Rh [Fm3̄m, cubic], random distribution of F on the Rh sublattice, 2.9 per 100 lattice sites; PBEsol (remark: many defects may have changed form on relaxing); typical nearest-neighbor distance d(F–F): 3.93 angstrom; typical separation of F from its nearest Rh neighbour: 2.27 angstrom; typical nearest-neighbor distance d(Rh–Rh): 2.65 angstrom
SiH₃Cl adsorbed on Si-terminated IrSi(011) (axes b < a < c) precovered with 19.1 Ir per nm², 1.57 nm² cell; RPBE//rev-vdW-DF2 (remark: the same calculation in rev-vdW-DF2 missed its lab check on clean surfaces; it may split as it lands); adsorption energy E_ads (negative = bound): 0.03 eV
amorphous indium gallium zinc oxide with an atomic ratio of In:Ga:Zn = 2:1:3, O atom (neighbours Ga at 1.98 Å (which has 5 O), Zn at 2.02 Å (6 O), In at 2.22 Å (5 O), In at 2.30 Å (6 O)), defect-free, quenched sample 3, 1 eV broadening, energy scale calibrated to ZnO's measured peak; r2SCAN with a full core hole (remark: not checked against measurements; a learned potential made the glass); O K-edge absorption cross section at the 1st of 3 peaks: 0.87 Mb; absolute height of the 2nd of 3 peaks in the oxygen K-edge absorption spectrum: 1.01 Mb; σ_abs at the 3rd of 3 O K-edge peaks: 0.73 Mb
a-GaZnO (Ga:Zn = 1:2), Ga atom (bonded to 4 O at 1.82 to 1.89 Å), defect-free, quenched sample 4; r2SCAN with semicore states (remark: such values missed their lab check; a learned potential made the glass; the sign means little, as η is near 1); ⁷¹Ga C_Q: -14.3 MHz
amorphous indium gallium zinc oxide with an atomic ratio of In:Ga:Zn = 3:1:1, O atom (bonded to 3 In and 1 Zn; 3.11 Å from the defect) at an O vacancy (charge +2; the missing O was bonded to 2 In and 1 Ga; nearest metals Ga at 1.8 Å, In at 2.0 Å, In at 2.5 Å, In at 3.4 Å and Zn at 3.5 Å); HSE06 on r2SCAN geometries (remark: such values missed their lab check; a learned potential made the glass; includes a lasting rearrangement of the glass); ¹⁷O quadrupolar coupling constant C_Q: 2.20 MHz
HF₂⁻-induced splitting of the Si–Si linkage in SiF₃-SiH₃ (a molecular model of silicon) in water with NH₄⁺ present, 3 further explicit waters, etchant at 1 mol/L, its parts already together, associative path; LC-ωPBE-D3(BJ)/SMD//B3LYP-D4 (remark: this method missed its lab check; the change with temperature is unreliable); log10 of the Eyring rate constant per bond (s⁻¹) at 80 °C and 1 M preassociated etchant: 1.0
rhombohedral AlLaO₃, vanadium dopant on an Al site, net spin 1 μB at charge +1 and 2 μB at charge 0; HSE06 (remark: from an extrapolated curve; such barriers missed their lab check, and real ones can be far lower); ΔE_b for hole capture, q = 0 (classical, from potential energy curves along the configuration coordinate): 0.77 eV
surface reaction Ni(CH₂CHCH₂)₂* → Ni(CH₂CHCH₂)(CH₂CHCH)* + H* on nickel-terminated δ-Ni₂Si(100) (axes b < a < c) precovered with 4.8 iodine atoms/nm², 1.05 nm² cell; RPBE//rev-vdW-DF2 (remark: close to its periodic image, so may depend on the cell's size; the reactant is unbound in this method, so this means little); activation energy from the adsorbed reactant: 1.17 eV
HfO₂ (hafnium oxide) [Pca2₁, orthorhombic], vacancy–Sc defect pair (VO–ScHf), charge +2, spin 1/2, on the O site with 3 Hf at a mean 2.10 Å, about C1 symmetry, nucleus: Hf with 7 O at 2.03 to 2.24 Å, 2.24 Å from the atom with the most spin; HSE06 (remark: the electron may be partly the host's own; the isotropic part lacks core polarization); hafnium-177 hyperfine interaction tensor eigenvalue closest to zero: -14.5 MHz; intermediate-magnitude principal value of the ¹⁷⁷Hf hyperfine tensor: -15.6 MHz; largest-magnitude principal value of the ¹⁷⁷Hf hyperfine tensor: -17.0 MHz
P [Cmce, orthorhombic], black-phosphorus-type structure, axes a < c < b, in tension along [001], other stresses relaxed; r2SCAN+rVV10; d(P–P) (most elongated P–P bond, tensile strain ε = 0%): 2.249 angstrom; d(P–P) (most elongated P–P bond, tensile strain ε = 1%): 2.251 angstrom; d(P–P) (most elongated P–P bond, tensile strain ε = 2.5%): 2.253 angstrom; d(P–P) (most elongated P–P bond, tensile strain ε = 5%): 2.258 angstrom; d(P–P) (most elongated P–P bond, tensile strain ε = 7.5%): 2.263 angstrom; d(P–P) (most elongated P–P bond, tensile strain ε = 10%): 2.269 angstrom
antipolar orthorhombic (Pbca) Hf₀.₅Zr₀.₅O₂ doped with 12.5 cat.% Ga, charge-compensated by oxygen vacancies on 3.12% of the O sites, clamped to the polar phase's (111) plane at 0% biaxial strain, in its own lowest orientation, one quasi-random Hf14Zr14Ga4O62 cell; r2SCAN+rVV10; O effective coordination number: 3.3; average bond distance of O to its bonded neighbors: 2.118 angstrom
pristine cobalt (0001) substrate, Cl atom (bonded to Ti, and to 2 Co of the surface; one of 2 alike) of intact adsorbed TiCl4, coverage 1.19 per nm²; RPBE ΔSCF on r2SCAN+rVV10 geometries (remark: not checked against measurements); BE(Cl 2p3/2) + Φ(adsorbate-free surface) − BE(Cl 2p3/2, Cl bonded to Ti in TiCl₄ gas): -2.19 eV
surface reaction Al(C₂H₅)(CH₃)* → Al(C₂H₅)* + CH₃* over Al-terminated D0_23-ZrAl₃(110); rev-vdW-DF2 (remark: this method puts whole depositions too far uphill); ΔE_rxn (species adsorbed separately): -0.17 eV
MoSi2 [P6222], C40 structure, in shear on (0001) along [01-10], other stresses relaxed; r2SCAN (remark: this method missed its lab check; treated as a metal, though r2SCAN gives it a small gap); ideal shear strength (first maximum of the true stress): 27.4 GPa; theoretical strength as a fraction of the shear modulus (τ_th/μ): 0.175
F⁻-induced Si–O bond scission in the SiO₂ model cluster SiF₃-OSiH₃ in water, no further explicit waters, etchant at 1 mol/L, associative path; ωB97M-V/SMD//B3LYP-D4 (remark: this method missed its lab check; rough, as its top isn't a saddle; with so few waters the barrier may be far off); electronic part (gas phase) of the Gibbs activation barrier at 25 °C: 196.5 kJ/mol; continuum solvation contribution to the Gibbs energy of activation at 25 °C: -39.4 kJ/mol; ZPE correction to the activation free energy at 25 °C: -6.3 kJ/mol; thermal enthalpy contribution to ΔG‡ at 25 °C: 1.4 kJ/mol; ΔG‡ − ΔH‡ at 25 °C (entropic term, −TΔS‡): -4.6 kJ/mol
NiCl₂ (101̄4) surface, ligand transfer Cl* + Hdmae → dmae* + HCl (dmae = 2-dimethylaminoethoxide), which hands dmae to a top Ni atom (originally bonded to 5 Cl), 1.44 nm² cell; r2SCAN+rVV10 (remark: not checked against measurements; the product has a lower form); ΔE_r from isolated reactants to desorbed products: -0.38 eV; desorption energy (E_des) of the gas-phase product: 0.34 eV